Calculated properties

| compound | symmetry | system | functional | remark | result |
|---|---|---|---|---|---|
| Zr3CuAu2Ga3Sn3 | #2 | - | optB88-vdW | - | DOS near EF (about ±0.4 eV) 0.400 states/eV per atom |
| Sn3SiCGe3 | Amm2 | - | r2SCAN | - | DOS near EF (about ±0.4 eV) 0.188 states/eV per atom; highest Gamma-point phonon wavenumber of the calculated cell 495.2 1/cm |
| ordered VTe0.5Se1.5 | #164 | - | LDA | - | DOS near EF (about ±0.4 eV) 0.756 states/eV per atom; spin polarization near EF 21.18 %; highest spin moment of any atom 1.170 μB |
| B8 aluminum phosphide | - | - | vdW-DF3-opt2 | - | DOS near EF (about ±0.4 eV) 0.206 states/eV per atom |
| ordered La5Mg0.5Cd0.5 | #139 | - | r2SCAN | - | DOS near EF (about ±0.4 eV) 1.349 states/eV per atom |
| Fe6Co3Ni | #38 | - | PBEsol | - | DOS near EF (about ±0.4 eV) 1.039 states/eV per atom; spin polarization near EF -37.61 %; G_VRH 85.29 GPa; modulus of elasticity (Hill average) 225.5 GPa; highest Gamma-point phonon wavenumber of the calculated cell 324.4 1/cm; highest spin moment of any atom 2.602 μB |
| MgAlB4 | #191 | 2 + 2 superlattice | LDA | - | DOS near EF (about ±0.4 eV) 0.122 states/eV per atom |
| Ti3C2Ge | #194 | +0.8% biaxial strain in the (0001) plane | HISS+SOC | - | DOS near EF (about ±0.4 eV) 0.254 states/eV per atom |
| Sr2NiCuP2 | #38 | - | SCAN | doubtful | DOS near EF (about ±0.4 eV) 0.372 states/eV per atom |
| Ca3Mg4Ag2La3 | #44 | - | PBEsol | - | DOS near EF (about ±0.4 eV) 0.856 states/eV per atom; G_VRH 19.77 GPa; modulus of elasticity (Hill average) 50.43 GPa; highest Gamma-point phonon wavenumber of the calculated cell 227.0 1/cm; formation energy referenced to the Fm-3m phases of CaMg2La and CaAg2La 25.17 meV/atom; ν (Hill average) 0.275 |
| Ga2Al4N3As3 | Cm | +1.6% uniaxial strain along [100] | r2SCAN | - | DOS near EF (about ±0.4 eV) 0.054 states/eV per atom |
| PdAg | #70 | - | HISS | - | DOS near EF (about ±0.4 eV) 0.196 states/eV per atom |
| TaNb2 | #123 | - | BEEF-vdW | - | DOS near EF (about ±0.4 eV) 1.438 states/eV per atom |
| Ca3Y2LuRh6 | #65 | - | r2SCAN | - | DOS near EF (about ±0.4 eV) 0.376 states/eV per atom; highest Gamma-point phonon wavenumber of the calculated cell 244.7 1/cm; formation energy referenced to the P4/mmm phases of CaYRh2 and CaLuRh2 1.633 meV/atom |
| Ti2WC2Si | #156 | - | HSE06 | - | DOS near EF (about ±0.4 eV) 0.307 states/eV per atom |
| WAu5 | #10 | - | r2SCAN | doubtful: the cells may be in different spin or electronic states, so their differences needn't come from the stated change | DOS near EF (about ±0.4 eV) 0.754 states/eV per atom |
| W3VGeSi7 | #99 | - | r2SCAN | - | DOS near EF (about ±0.4 eV) 0.218 states/eV per atom |
| NbVAl | #74 | - | rVV10 | - | DOS near EF (about ±0.4 eV) 0.908 states/eV per atom |
| Hf3WSe5Te3 | #156 | - | r2SCAN+rVV10 | - | DOS near EF (about ±0.4 eV) 0.283 states/eV per atom |
| Ta8Co3Si | P422 | - | PBEsol | - | DOS near EF (about ±0.4 eV) 0.902 states/eV per atom; G_VRH 94.95 GPa; modulus of elasticity (Hill average) 251.1 GPa; highest Gamma-point phonon wavenumber of the calculated cell 403.9 1/cm; formation energy referenced to the I4/mcm phases of Ta2Si and Ta2Co -5.202 meV/atom; ν (Hill average) 0.322 |
| Bi4Te3O4 | Amm2 | - | LAK | - | DOS near EF (about ±0.4 eV) 0.131 states/eV per atom |
| HfTa2Nb2 | #2 | - | PBEsol | - | DOS near EF (about ±0.4 eV) 1.353 states/eV per atom; highest Gamma-point phonon wavenumber of the calculated cell 178.7 1/cm |
| Ti2Pt | #12 | - | r2SCAN | - | DOS near EF (about ±0.4 eV) 0.641 states/eV per atom |
| niobium dioxide | #194 | - | r2SCAN+rVV10 | - | DOS near EF (about ±0.4 eV) 0.658 states/eV per atom |
| Pt4Pd6LiAu | #139 | - | PBEsol | - | DOS near EF (about ±0.4 eV) 1.281 states/eV per atom |
| Mg2PdAuAl | #15 | - | PBEsol | - | DOS near EF (about ±0.4 eV) 0.345 states/eV per atom; G_VRH 36.41 GPa; modulus of elasticity (Hill average) 96.40 GPa; highest Gamma-point phonon wavenumber of the calculated cell 381.8 1/cm; ν (Hill average) 0.324; longitudinal wave speed cL in a polycrystal 4.453 km s⁻¹ |
| ordered CoAlSi0.5Ge0.5 | #74 | - | PBEsol | - | DOS near EF (about ±0.4 eV) 0.474 states/eV per atom; spin polarization near EF 9.49 %; highest spin moment of any atom 0.372 μB |
| CoPt4 | I4/mmm | - | LDA | - | DOS near EF (about ±0.4 eV) 1.380 states/eV per atom; spin polarization near EF -14.50 %; highest spin moment of any atom 1.864 μB |
| Cu2AgNi3O6 | #12 | - | PBEsol | - | DOS near EF (about ±0.4 eV) 0.455 states/eV per atom; spin polarization near EF 42.74 %; highest Gamma-point phonon wavenumber of the calculated cell 486.2 1/cm; highest spin moment of any atom 1.241 μB |
| SrPt4O8 | #166 | on the lattice of SrNi4O8 | HSE06 | - | DOS near EF (about ±0.4 eV) 0.412 states/eV per atom |
| HfTaV2Ge2 | #99 | - | WC | - | DOS near EF (about ±0.4 eV) 0.497 states/eV per atom |
| Ti3Cr2Si2C7 | #160 | - | PBEsol | - | DOS near EF (about ±0.4 eV) 0.299 states/eV per atom; spin polarization near EF 34.93 %; highest spin moment of any atom 1.481 μB |